First-principles data

Crystal  Symmetry  System  Method  Result  experimental value
rhombohedral Ce2Zn17  R-3m, #166  -  r²SCAN  nearest neighbours (Zn–Zn) 2.56 Å; nearest neighbours (Ce–Zn) 3.12 Å  -
cubic SRO  Pm-3m, #221  -  r²SCAN  Curie temperature 443 K; mean field temperature 750 K; Curie Weiss temperature 750 K; magnon bandwidth 533 meV  SrRuO3 (Pnma): Curie-Weiss temperature 164 K (polycrystal, Curie-Weiss fit); SrRuO3 (perovskite, Pnma): Curie temperature 160 K (approximate)
hexagonal Sc3C2Sb  P63/mmc, #194  121Sb Mössbauer spectroscopy  r²SCAN  isomer shift against InSb (Sb) -1.43 mm/s; quadrupole coupling (Sb) 20.88 mm/s; field gradient Vzz (Sb) -47.6 ×10²¹ V/m²; field gradient's asymmetry (Sb) 0.00  -
orthorhombic Sr2MnS3  Pnma, #62  -  r2SCAN shifted to the HSE06 gap  refractive index at 589 nm (along a) 2.30; refractive index at 589 nm (along b) 2.34; refractive index at 589 nm (along c) 2.29  -
sarcopside-type nickel phosphate  P21/c, #14  -  r2SCAN+U shifted to the HSE06 gap  refractive index at 589 nm (at 37° from a) 1.74; refractive index at 589 nm (at 36° from c) 1.79; refractive index at 589 nm (along b) 1.81  -
cubic Cu3TiTe4  P-43m, #215  -  r2SCAN+rVV10  nearest neighbours (Cu–Te) 2.57 Å; nearest neighbours (Ti–Te) 2.64 Å  -
B2 LiMg  -  -  r²SCAN  interband ε2 (3 eV) 5.6; interband ε2 (5 eV) 0.85  -
orthorhombic Sc2Pd4GaSi  Amm2, #38  -  r²SCAN  unscreened plasma energy of free electrons 3.52 eV; least unscreened plasma energy over polarisations 2.60 eV; lowest plasmon 12.70 eV; plasmonic quality −ε1/ε2 at 633 nm 0.02; sunlight absorbed by an opaque piece 45 %; daylight through a 10 nm film 29 %  -
rhombohedral Y2Mg7  R-3m, #166  -  r²SCAN  shear modulus 27.7 GPa; Young's modulus 68.1 GPa; Poisson ratio 0.23; density 2.53 g/cm³; hydrostatic bulk modulus 42.2 GPa; universal anisotropy index 0.02  -
hexagonal GdNi2Ga3  P6/mmm, #191  -  r²SCAN  interband ε2 (3 eV) 13; interband ε2 (5 eV) 9.6  -
C3H10N9NaO5  Pc  -  r2SCAN+rVV10  gap slope with pressure -70.1 meV/GPa; theoretical gap slope with log volume 1.61 eV; theoretical least direct gap slope with log volume 0.63 eV; hydrostatic bulk modulus 22.9 GPa  -
Ba2Ir3As4  Fmmm  -  r²SCAN  colour CIELAB (L*) 72; colour CIELAB (a*) -1; colour CIELAB (b*) -1; colour CIELAB (C*) 2  -